Q: What does DFT (PBEsol) give for rutile-type O₂Os ((001) biaxial strain, ε = +3%)?
A: The strain normal to the (001) plane is -2.279 %.

Q: What does DFT (PBEsol) give for NiSi3P4 (I-42m) (-1% biaxial strain in the (001) plane)?
A: The strain normal to the (001) plane is 0.967 %.

Q: What does DFT (PBEsol) give for D022-TiGa3 (I4/mmm) (+0.5% biaxial strain in the (001) plane)?
A: The strain normal to the (001) plane is -0.254 %.

Q: What does DFT (PBEsol) give for Sr2ZnN2 (I4/mmm) (+2.25% biaxial strain in the (001) plane)?
A: The strain normal to the (001) plane is -0.857 %.

Task: estimate the DFT (PBEsol) result for Mg2ZnO3 (I4/mmm) (+2.25% biaxial strain in the (001) plane).
Answer: strain normal to the (001) plane -1.675 %

Q: What does DFT (PBEsol) give for tetragonal SeTeZn₂ (P4̄m2) ((001) biaxial strain, ε = -1.2%)?
A: The strain normal to the (001) plane is 1.411 %.

Q: What does r2SCAN meta-GGA give for tetragonal As₂BGa (P4̄m2) ((001) biaxial strain, ε = -1.2%)?
A: The strain normal to the (001) plane is 0.739 %.

Task: estimate the DFT (PBEsol) result for CuAl2-type AgIn₂ ((001) biaxial strain, ε = -0.5%).
Answer: strain normal to the (001) plane 0.346 %